According to r2SCAN meta-GGA, O interstitial defect in amorphous In2O3 (EF = Ec, μ = ½E(O2), O_a–O_b peroxo species when q = 0, r(O_a–In) = 2.13, 2.21 Å, r(O_b–In) = 2.18, 2.28 Å) (remark: a learned potential made the glass; not checked against measurements, and a related check on crystals missed; a single hole may be bound too weakly; one site in one model) has a formation energy (charge -1) of 0.56 eV.
At the optB88-vdW//rev-vdW-DF2 level, Ru(CH3)Cl(CO)3 adsorbed on Al-terminated RuAl(100) (remark: the same calculation in rev-vdW-DF2 missed its lab check; some starts fell apart, so it may be short-lived) shows a formation energy (against Ru(s), CH4(g), H2O(g), HCl(g) and H2(g)) of 3.25 eV.
At the r²SCAN+rVV10//rev-vdW-DF2 level, Mo(NH)Cl adsorbed on the Mo/N-terminated (001) surface of β-Mo2N (remark: the same calculation in rev-vdW-DF2 missed its lab check) shows a formation energy (against Mo(s), HCl(g), NH3(g) and H2(g)) of -1.83 eV.
At the r2SCAN meta-GGA level, fluorine substituting for oxygen in amorphous indium gallium oxide with In:Ga = 3:1 (former O site (4 × In, originally 2.13, 2.21, 2.31, 2.64 Å), EF at CB edge, vs. 1/2 F2 and 1/2 O2) (remark: a learned potential made the glass; not checked against measurements; one site in one model) shows a formation energy (charge +1) of -2.00 eV.
At the RPBE//rev-vdW-DF2 level, CH3NCH on Al/Sc-terminated Al3Sc(111) (remark: the same calculation in rev-vdW-DF2 missed its lab check) shows a formation energy (against CH4(g), NH3(g) and H2(g)) of 2.69 eV.
At the r²SCAN+rVV10//rev-vdW-DF2 level, Ti(CH3)(NH2)Cp2 adsorbed on N/Ti-terminated TiN(100) (remark: the same calculation in rev-vdW-DF2 missed its lab check) shows a formation energy (against Ti(s), CH4(g), NH3(g) and H2(g)) of 10.18 eV.
According to r²SCAN+rVV10//rev-vdW-DF2, CHCHCH adsorbed on Si-terminated IrSi(011) (axes b < a < c) (remark: the same calculation in rev-vdW-DF2 missed its lab check) has a formation energy (against CH4(g) and H2(g)) of 3.04 eV.
According to rev-vdW-DF2, NH adsorbed on the Rh(111) surface precovered with 13.9 × 10^14 F atoms/cm² (surface cell area 1.01 nm²) (remark: this method missed its lab check on clean surfaces) has a formation energy (against NH3(g) and H2(g)) of 1.25 eV and a change in adsorption energy from the clean surface (positive if weaker) of 1.50 eV.
According to HISS, one N atom replacing one O atom in amorphous In-Ga-Zn oxide (In:Ga:Zn atomic ratio 3:1:1) (O site with O–In bonds of 2.09, 2.12 and 2.15 Å before defect formation, εF at the CBM, μ = ½E(N2) and ½E(O2)) (remark: a learned potential made the glass; not checked against measurements, and a related check on crystals missed; one site in one model) has a formation energy (charge +1) of 5.95 eV and a formation energy (charge -1) of 4.46 eV.
According to r2SCAN meta-GGA, a single F-for-O substitution in an amorphous InGaZnO4 model obtained by cooling at 270 K ps⁻¹ (O site with d(O–Ga) = 1.90 Å, d(O–Zn) = 1.98, 2.05 Å and d(O–In) = 2.19 Å in the defect-free cell, εF at CBM, μ = ½E(F2) and ½E(O2)) (remark: a learned potential made the glass; not checked against measurements; one site in one model) has a formation energy (charge +1) of -1.05 eV.
At the HISS level, interstitial H near the interface of Si3N4 on the polar faces of GaN (0.2 Å into the amorphous Si3N4 from interface 2, the N face, (000-1), of GaN against Si3N4, bonded to 1 N at charge +1, bonded to 1 N at charge -1, Fermi level at the VBM of GaN, against H2 molecules) (remark: one site in one model; not checked against measurements) shows a formation energy (charge +1) of -3.72 eV.
According to r²SCAN+rVV10//rev-vdW-DF2, the SiOH adsorbate on Mo(321) (remark: the same calculation in rev-vdW-DF2 missed its lab check) has a formation energy (against H2O(g), SiH4(g) and H2(g)) of -2.84 eV.
At the rev-vdW-DF2 level, Rh(CH3C(O)CHC(CH2)O)(acac) adsorbed on Si-terminated MnP-type RhSi(011) (axes b < a < c) (acac: acetylacetonate) (remark: this method missed its lab check) shows a formation energy (against Rh(s), CH4(g), H2O(g) and H2(g)) of 8.75 eV.
According to r²SCAN+rVV10//rev-vdW-DF2, Al(CH3CH(CH2)CH3)Br adsorbed on Al-terminated γ-TiAl(110) (remark: the same calculation in rev-vdW-DF2 missed its lab check; the slab's lower magnetic state isn't used) has a formation energy (against Al(s), HBr(g), CH4(g) and H2(g)) of 0.18 eV.
According to RPBE//rev-vdW-DF2, the CHNH adsorbate on Co(0001) (remark: the same calculation in rev-vdW-DF2 missed its lab check) has a formation energy (against CH4(g), NH3(g) and H2(g)) of 2.11 eV.
At the optB88-vdW//rev-vdW-DF2 level, SiH3SiH adsorbed on Si-terminated HfSi(210) (axes b < c < a) (remark: the same calculation in rev-vdW-DF2 missed its lab check; an adsorbate has partly split) shows a formation energy (against SiH4(g) and H2(g)) of -1.13 eV.